Calculated properties

1. an extra Ir atom in amorphous Na2Si2O5, charge +2, Fermi level at mid-gap, mean over cells' lowest sites: r²SCAN+rVV10 on r²SCAN geometries (remark: not checked against measurements; a learned potential made the glass) heat of solution relative to bulk Ir 3.41 eV, E_sol vs. isolated Ir atom -4.17 eV
2. Ni3Si (trinickel silicide) in Pm-3m, zinc substituting for nickel: optB86b-vdW on r²SCAN geometries (remark: not checked against measurements) solution energy of Zn relative to bulk Zn and bulk Ni 0.36 eV
3. TaTiN2 in I41/amd, cadmium substituting for nitrogen, an ordered alloy: optB86b-vdW on r²SCAN geometries (remark: not checked against measurements) heat of solution of cadmium (references: bulk Cd, N2) 9.82 eV
4. WN (tungsten mononitride) in Pm-3m, yttrium substituting for tungsten, rich limits set by the pure elements or spontaneous vacancies, ignoring other compounds: optB86b-vdW on r²SCAN geometries (remark: not checked against measurements) Y impurity formation energy in the W-rich limit, referenced to bulk Y 1.06 eV, Y impurity formation energy in the N-rich limit, referenced to bulk Y -0.03 eV
5. an extra Tl atom in fluorosilicate glass (SiOF) with 7% F, charge +1, Fermi level at mid-gap, mean over cells' lowest sites: PBEsol on r²SCAN geometries (remark: not checked against measurements; the glass is a bond-switching model) heat of solution relative to bulk Tl 0.07 eV, E_sol vs. isolated Tl atom -2.32 eV
6. TiSi2 in Cmcm, Re on Ti's site: optB86b-vdW on r²SCAN geometries (remark: not checked against measurements) solution energy of Re relative to bulk Re and bulk Ti 2.38 eV
7. Ti2AlN in P63/mmc, interstitial Ir: PBEsol on r²SCAN geometries (remark: not checked against measurements) heat of solution of Ir from bulk iridium 0.96 eV
8. an extra Mo atom in amorphous ZrSiO4, charge 0, mean over cells' lowest sites: DD-PBE0 on r²SCAN geometries (remark: not checked against measurements; a learned potential made the glass) E_sol vs. isolated Mo atom -1.50 eV
9. TiSi (titanium monosilicide) in Pnma, V_Si–I complex, I next to 7 Ti and 3 Si, including the vacancy's formation, I taken from I2 gas, removed Si referred to the pure element: r²SCAN+rVV10 on rescaled r²SCAN geometries (remark: not checked against measurements) dissolution energy neglecting zero-point vibrations 4.22 eV, ZPE-corrected solution energy (ZPE from r2SCAN) 4.24 eV
10. CoSi in P213, N trapped at a vacancy of Co, N next to 3 Si and 1 Co, including the vacancy's formation, N taken from N2 gas, removed Co referred to the pure element: r²SCAN (remark: not checked against measurements) dissolution energy neglecting zero-point vibrations 3.43 eV, solution energy E_sol including zero-point energy 3.46 eV
11. V2N (divanadium nitride) in P-31m, antimony substituting for vanadium, rich limits set by the pure elements or spontaneous vacancies, ignoring other compounds: PBEsol on r²SCAN geometries (remark: not checked against measurements) Sb impurity formation energy in the V-rich limit, referenced to bulk Sb 4.89 eV, Sb impurity formation energy in the N-rich limit, referenced to bulk Sb 3.21 eV
12. Ga2O3 with an amorphous structure, one Ar atom, at one cell's lowest site, centred 2.26 Å from the nearest atom of the undisturbed glass, closest contact Ar to O 2.68 Å: r²SCAN on r²SCAN+rVV10 geometries (remark: not checked against measurements; a learned potential made the glass; bonds of the glass change) insertion energy (from the gas phase, negative when bound) 1.30 eV